First-principles data

Formula	Space group	Method	Remark	Energy of mixing from Ni3In and Co3In in the Pm-3m structure [meV/atom]
Co3Ni3In2	#69	PBEsol	doubtful: the cell and its end members may not have kept one structure	13.27
Co5NiIn2	#139	HSE06	doubtful: it includes the strain energy of another functional's geometry	29.09